DFT results

Task: estimate the r2SCAN+rVV10 result for Ti3NiAgAl (I4/mmm).
Answer: energy of formation -0.17 eV/atom